{"compound": "Cr2MnO8", "space_group": "P-3, No. 147", "system": "2D sheet, 2-layer stack", "method": "HSE", "maximum site-projected spin moment [Bohr magnetons]": 2.670}